formula & space group & case & functional & result \\
\hline
Ga$_2$BiAlO$_6$ & Cm & - & r2SCAN & electron band mass 0.85 m_e \\
ordered Cd$_{0.25}$Zn$_{0.75}$Te & P3m1 & ε$_{biax}$ = -2.4% in the (0001) plane & PBEsol & lattice parameter a 4.244 angstrom; lattice parameter c 14.60 angstrom; D$_{calc}$ 5.970 g/cm3; average nearest-neighbour interatomic distance 2.630 angstrom; d$_{min}$(Zn–first shell) 2.613 angstrom; longest Zn bond length in the first coordination shell 2.625 angstrom \\